{"compound": "Hf3BN2", "space_group": "Immm", "method": "HISS+SOC", "calculated energy gap [eV]": 0.00}
{"compound": "YAgO2", "space_group": "C2/m", "method": "hybrid DFT (HSE06)", "calculated energy gap [eV]": 3.78}
{"compound": "Nb2Ir3", "space_group": "Immm", "method": "DFT (r2SCAN)", "calculated energy gap [eV]": 0.00}
{"compound": "ScGaAlN3", "space_group": "P3m1", "system": "+1% strain along [1-100], no Poisson relaxation", "method": "M06-SX", "calculated energy gap [eV]": 2.84}
{"compound": "CoO", "space_group": "Cmc2_1", "method": "hybrid DFT (HSE06)", "remark": "doubtful: it relaxed to a cell whose proportions differ from the given one's by over 8%", "calculated energy gap [eV]": 2.16}
{"compound": "BaPd2Si", "space_group": "R-3m", "method": "hybrid DFT (HSE06)", "calculated energy gap [eV]": 0.00}
{"compound": "Ta2InC", "space_group": "R3m", "system": "constrained to the Hf2InC lattice", "method": "DFT-PBEsol", "calculated energy gap [eV]": 0.00}
{"compound": "Hf2GeS4Se2", "space_group": "Cm", "system": "-1.5% strain along [010], no Poisson relaxation", "method": "vdW-DF", "calculated energy gap [eV]": 0.20}